Calculated properties

AlN [Fm-3m], +2% (111) biaxial strain, out-of-plane dimension fixed by GW (G0W0 from PBE) -> calculated band gap 5.41 eV; vs expt.: unstrained AlN (wurtzite, P63mc): band gap = 6.23 eV (direct)
TaTi3Si4 [Pmmm], +2% uniaxial strain along [001] by revTPSS -> calculated band gap 0.00 eV
Sc₅In₂N₇ [R-3m], ε_biax = +0.75% in the (0001) plane by PBE -> calculated band gap 0.82 eV
HfO2 [P42/nmc] by GW (G0W0 from PBE) -> calculated band gap 6.15 eV; vs expt.: HfO2 (phase not stated): band gap = 5.8 eV (approximate)